First-principles data

formula & symmetry & case & method & result \\
\hline
cubic Be$_{3}$PbS$_{4}$ & P$\bar{4}$3m & - & DFT (PBEsol) & volume 18.5 Å^3/atom \\
trigonal In$_{2}$Ni$_{2}$Pd & P3m1 & on the lattice of Ni2CuIn2 & MACE-MPA-0 (machine-learned potential) & shear modulus (VRH average) 36.31 GPa; Young's modulus (Voigt–Reuss–Hill average) 99.30 GPa; single-crystal elastic constant C11 171.0 GPa; single-crystal elastic constant C12 122.8 GPa; single-crystal elastic constant C13 70.16 GPa; single-crystal elastic constant C33 255.8 GPa \\